We ran PET-OMat-S (machine-learned potential) on Mn6GaBi (space group P-6m2) and found that its energy of formation is 0.2 eV/atom.

When orthorhombic CaO3Rh (space group Cmcm, #63) is calculated with SevenNet-0 (machine-learned potential), the energy of formation is -1.7 eV/atom.